| Formula | Symmetry | System | experimental value | Functional | Result |
|---|---|---|---|---|---|
| AlLaO$_3$ | P6$_3$/mmc | - | AlLaO3 (rhombohedral perovskite, R-3c): density = 6.51 g/cm³ | r²SCAN | density 5.24 g/cm³; energy above competing phases 296 meV/atom; cohesive energy 6.53 eV/atom |
| Cu$_4$GeO$_4$ | P4/mmm | - | - | r²SCAN | density 5.49 g/cm³; energy above competing phases 323 meV/atom; cohesive energy 4.05 eV/atom; states at Fermi level 0.34 per eV per atom |
| SnZnV$_6$ | Pmm2 | spin-restricted | - | r²SCAN | density 7.07 g/cm³; cohesive energy 4.03 eV/atom; states at Fermi level 1.144 per eV per atom |
| ScWP2 | P-1 | - | - | r2SCAN+rVV10 | density 7.22 g/cm³; energy above competing phases 154 meV/atom; cohesive energy 5.85 eV/atom; states at Fermi level 0.14 per eV per atom |
| Ge$_2$MoO$_7$ | P2$_1$ | - | - | r2SCAN+rVV10 | density 5.77 g/cm³; cohesive energy 5.35 eV/atom |
| Ir2O3 | Ia-3 | - | - | r²SCAN | density 12.66 g/cm³; cohesive energy 4.91 eV/atom |
| Bi$_3$InMnSc | P2 | - | - | r2SCAN+rVV10 | density 9.17 g/cm³; energy above competing phases 145 meV/atom; cohesive energy 3.17 eV/atom; states at Fermi level 0.60 per eV per atom |
| Zn$_2$Os$_2$Mn$_4$C | P4/mmm | - | - | r²SCAN | density 10.69 g/cm³; energy above competing phases 114 meV/atom; cohesive energy 4.39 eV/atom; states at Fermi level 0.68 per eV per atom |
| NbInF$_8$ | P2/c | - | - | r2SCAN+rVV10 | density 4.29 g/cm³; energy above competing phases 25 meV/atom; cohesive energy 4.78 eV/atom |
| LiAgFeNbO5 | Pca21 | - | - | r²SCAN | density 5.20 g/cm³; energy above competing phases 51 meV/atom; cohesive energy 5.30 eV/atom |
| TiGa$_2$S$_5$ | C2/m | - | - | r2SCAN+rVV10 | density 3.55 g/cm³; energy above competing phases 56 meV/atom; cohesive energy 4.32 eV/atom; states at Fermi level 0.18 per eV per atom |
| GeNb2O5 | P-1 | no spin | - | r²SCAN | density 4.61 g/cm³; cohesive energy 6.29 eV/atom |
| Ni$_2$Sb$_2$Te$_5$ | C2/m | - | - | r2SCAN+rVV10 | density 7.20 g/cm³; energy above competing phases 51 meV/atom; cohesive energy 3.26 eV/atom; states at Fermi level 0.41 per eV per atom |
| PrMn2Si2 | I4/mmm | - | density = 5.94 g/cm³ (ThCr2Si2 type, powder, 293 K, from lattice constants, neutron diffraction) | r²SCAN | density 5.65 g/cm³; energy above competing phases -82 meV/atom; states at Fermi level 0.61 per eV per atom |
| Au2(O2)F6 | I41/a | - | - | r2SCAN+rVV10 | density 5.55 g/cm³; energy above competing phases 46 meV/atom; cohesive energy 2.75 eV/atom; states at Fermi level 0.18 per eV per atom |
| CuCo$_2$Ge$_3$ | Pnma | - | - | r²SCAN | density 8.21 g/cm³; energy above competing phases 58 meV/atom; cohesive energy 4.18 eV/atom; states at Fermi level 0.32 per eV per atom |